DFT results

In experiments on GaP (F-43m), the electron mass is 0.25 m_e (n-type, cyclotron mass, B along [100], pulsed-field cyclotron resonance). With GLLB-SC, we obtain for GaP (R-3m) (at 12 GPa) a me* of 0.28 m₀.
Calculations on SrMnCO2 (Pmmm, #47) (-1% [100] uniaxial strain) with PET-OMat-S (machine-learned potential) yield an atomic volume of 12.5 Å³/atom.
With DFT (LDA), we obtain for CoNi2Sn6 (P-3m1, #164) a density of states within about 0.2 eV of the Fermi energy of 0.473 states/eV per atom.
Calculations on Li2TaNbO6 (R-3) with HSE06@PBE yield a calculated direct gap Eg,dir of 4.942 eV.